Calculated properties

At the HSE06+D3(BJ) level, a Se vacancy with added 2 H near the interface of amorphous Al2O3 on monolayer WSe2 (z = 1.6 Å into the WSe2 monolayer, with z = 0 at interface 1) (remark: one site in one model; shallow levels aren't counted; includes a wider rearrangement of the stack) shows a stable charge with the Fermi level at the VBM of monolayer WSe2 of 2 e and a stable charge with the Fermi level at the CBM of monolayer WSe2 of -2 e.